[rev-vdW-DF2] clean monoclinic HfO2(-111) surface, band of the rock of CH3 bonded to N (the higher in wavenumber of 2 such; one mode per cell) at the reacting site after the step SiMe3(NMe2) → SiMe3* + NMe2*, 1.3 nm² supercell (remark: not checked against measurements; the product may have lower forms): out-of-plane IR intensity per cell = 5.5 km/mol
[DFT-PBEsol] α-cristobalite SiO2(101) with 4.9 single silanols per nm², band of the Si-O stretch of OH bonded to Si (mixed with the bend of OH bonded to Si; motion of the slab's own bonds; the lower in wavenumber of 2 such; one mode per cell) at the reacting site before the step Ga-O-H* + HfCl4 → Ga-O-HfCl3* + HCl (earlier: GaMe3 binds at O-H and loses Me as CH4, then H2O replaces the grafted group's Me with OH, releasing CH4 (twice)), 1.6 nm² cell (remark: another conformer than in r2SCAN+rVV10): avg. bond length (stretching bonds) = 1.641 angstrom